DFT results

formula	space group	theory	result
CaHg2	P6/mmm	LDA	mean atomic volume 23 A^3/atom
2H-SnS2	P-3m1	PBE+D3(BJ)	Hill shear modulus 23.48 GPa; modulus of elasticity (Hill average) 57.97 GPa; C11 126.9 GPa; C12 33.09 GPa; C13 14.24 GPa